## tetragonal Fe₅MnPd₂ (I4/mmm, No. 139)
PBEsol results
energy of formation: 0.14 eV/atom